r2SCAN meta-GGA run on Pt5CuP [P4/mmm], neutral Cu-on-Pt antisite (11-fold site), 28-atom cell, from the pure elements finished: E_f = 0.0 eV
HSE06 hybrid DFT run on InSiTe₃, neutral tellurium vacancy in a sheet, supercell size: 30 atoms (remark: doubtful: the step to a band edge, which was taken from another method's bands, may not hold here) finished: calculated maximum bandgap in the neighbourhood of the Fermi energy = 1.474 eV, calculated ε(lowest unoccupied) − ε(highest occupied) = 1.474 eV
MACE-MPA-0 (machine-learned potential) run on Rh8Co [I4/mmm] (remark: not the ground state) finished: modulus of rigidity (Hill average) = 143.1 GPa, polycrystalline Young's modulus (Hill) = 366.3 GPa, elastic constant C11 = 489.4 GPa, elastic constant C12 = 132.1 GPa, elastic constant C13 = 210.3 GPa, elastic constant C33 = 414.5 GPa
r2SCAN meta-GGA run on beta-magnesium molybdate [C2/m, monoclinic], bismuth replacing molybdenum (site 1 of 2), 1/4 substitution finished: total spin moment m_s of the cell = 1 μ_B, largest atomic spin magnetic moment = 0.390 μ_B
HSE06 hybrid DFT run on Al₃As₅Ga₃P [P1, triclinic] finished: calculated maximum bandgap in the neighbourhood of the Fermi energy = 2.024 eV, calculated ε(lowest unoccupied) − ε(highest occupied) = 2.024 eV
PET-OMat-S (machine-learned potential) run on BeGeTe₄Tl₂ [I-42m, tetragonal] finished: E_form = -0.2 eV atom⁻¹
DFT (PBEsol) run on AgBaBi [P-6m2, hexagonal], neutral silver vacancy, supercell size: 24 atoms finished: DOS within ~0.4 eV of E_F = 0.375 states/eV per atom
r2SCAN meta-GGA run on ordered Sn₀.₃₁₂₅Ge₀.₄₃₇₅Si₀.₂₅ [P3m1, trigonal], gallium replacing tin (next to 4 Ge), 1/15 substitution finished: lattice constant a = 4.132 Å, lattice constant c = 27.43 Å, mean distance between the dopant and its 4 nearest neighbours = 2.442 Å, relative change in mean atomic volume = -1.377 %
r2SCAN meta-GGA run on CaWO4 [P2/c], Ag substituting for Ca, 1 in 4 finished: lattice constant a = 5.139 Å, lattice parameter b = 5.884 Å, lattice constant c = 5.100 Å, mean distance between the dopant and its 6 nearest neighbours = 2.305 Å, relative change in mean atomic volume = 0.852 %
DFT (PBEsol) run on L12 Rh₃V, tungsten replacing vanadium, 1/8 substitution finished: DOS within ~0.4 eV of E_F = 0.728 states/eV per atom
r2SCAN+SOC run on fluorite-type PtSn₂, gallium replacing platinum, 1/8 substitution (remark: doubtful) finished: ΔE_sub = 2.2 eV
rVV10 run on I₄MgV [P2/m, monoclinic] finished: calculated band gap E_g = 1.2 eV
HSE06 hybrid DFT run on AgCuInMg [F-43m, cubic], (110)-oriented surface, 4.6 Å slab finished: E_vac − E_F = 4.0 eV
r2SCAN meta-GGA run on Al₂MgSe₂Te₂ [C2, monoclinic] finished: modulus of rigidity (Hill average) = 19.03 GPa, polycrystalline Young's modulus (Hill) = 48.24 GPa, VRH Poisson's ratio = 0.267, polycrystalline longitudinal sound velocity = 3.872 km s⁻¹, polycrystalline transverse sound velocity = 2.182 km s⁻¹, θ_D from the mean sound velocity = 234.8 K
r2SCAN meta-GGA run on CoIr [P-6m2, hexagonal], (11-20)-oriented surface, 4.0 Å slab finished: ⟨d_NN⟩ = 2.425 Å, z_max − z_min of the slab's atomic positions = 2.501 Å, shortest interatomic distance d_min = 2.334 Å
r2SCAN meta-GGA run on Ag₃Sr₅ [Fmmm, orthorhombic], neutral strontium vacancy (4-fold site), supercell size: 32 atoms finished: mean radial displacement of the defect's first coordination shell (positive outward) = 0.146 Å, maximum host-atom displacement = 0.266 Å
DFT (PBEsol) run on Fe₂LaSi [R-3m, rhombohedral] (remark: without LO-TO splitting) finished: highest optical phonon frequency at Γ = 420 cm^-1
AM05 run on Al₂LaSc [P4/mmm, tetragonal], zinc replacing aluminum, 25% Zn-doped finished: DOS within ~0.4 eV of E_F = 0.636 states/eV per atom
HSE06 hybrid DFT run on Ir₂PtZr [P4/mmm, tetragonal], neutral platinum on the iridium site, 32-atom supercell, referenced to the pure elements (remark: doubtful: it includes the strain energy of another functional's geometry) finished: E_f = -0.4 eV
r2SCAN meta-GGA run on RhCo4 [R-3m] finished: net magnetization = 1.6 μB per atom
HSEsol+SOC run on GeO₃Sn [P2₁/c, monoclinic], sheet, 1-layer slab finished: calculated band gap E_g = 3.3 eV
SevenNet-l3i5 (machine-learned potential) run on Hf2TiVN4 [R-3m] finished: E_form = -1.6 eV atom⁻¹
rVV10 run on hafnium tetraiodide [P-1, triclinic], neutral interstitial hydrogen, in the hafnium-rich limit, using a cell of 30 atoms finished: E_f = 1.7 eV
r2SCAN+rVV10 run on beta-nickel oxalate, copper replacing nickel, 1/4 substitution (remark: not the ground state; doubtful) finished: total spin moment m_s of the cell = 5 μ_B, largest atomic spin magnetic moment = 1.701 μ_B